Calculated properties

[r²SCAN] Cs2Co2PtSe4 (Fmmm): mean Co spin moment together with the spin it induces in its surroundings = 1.14 μ_B
[r²SCAN] AgIr₃Y₄ (#123): average Bader volume per Y atom = 14.4 Å³, average Bader volume per Ir atom = 28.2 Å³, average Bader volume per Ag atom = 23.8 Å³
[r²SCAN+U] CrNiO₁₂V₄ (#1): distance to the convex hull = 53 meV/atom, density ρ = 3.59 g/cc
[r²SCAN] Ag₂MgS₄Ti (#82): electron effective mass in the ab plane = 1.4 mₑ, electron mass parallel to the c-axis = 2.1 mₑ
[r²SCAN+rVV10] MgHgSe2 (Pna21): hole mass along the b-axis = 1.1 mₑ, mh* along a = 1.4 mₑ, mh* along c = 1.7 mₑ
[HSE06] CrCuF₆K (#14): theoretical smallest valence-to-conduction band separation at the same k-point = 4.11 eV
[r²SCAN+rVV10] Ba₄I₅Rh (#12): distance to the convex hull = 83 meV/atom, cohesive energy of the solid = 3.76 eV per atom, density ρ = 4.73 g/cc, ΔEf with SOC = -1.547 eV per atom
[r²SCAN] LaY2Pd (Cmcm): lanthanum site moment = 0.15 μ_B, yttrium site moment = 0.14 μ_B, palladium site moment = 0.04 μ_B